- tetragonal Cu10Ba5K3Te16 (No. 99): r2SCAN calculated E_gap 0.00 eV
- monoclinic CaCl2O4 (No. 5): GW (G₀W₀@r2SCAN) calculated E_gap 4.86 eV